Computed values

HSE06 predicts that a native Zr interstitial in monoclinic zirconium oxide (charge +3, spin 1/2, about C1 symmetry, nucleus: Zr with 7 O at 2.01 to 2.36 Å and 1 Zr at 2.57 Å, 2.57 Å from the atom with the most spin) (remark: hardly checked against measurements for such a metal; much of the isotropic part may be the PAW potential's error; the isotropic part is numerically unsure by about 3 MHz; the orbital term is left out, and may be large; the isotropic part lacks core polarization) has a smallest-magnitude principal value of the ⁹¹Zr hyperfine tensor of -10.7 MHz, a ⁹¹Zr hyperfine interaction tensor eigenvalue of second-largest magnitude of 38.1 MHz and a largest-magnitude principal value of the ⁹¹Zr hyperfine tensor of 42.6 MHz.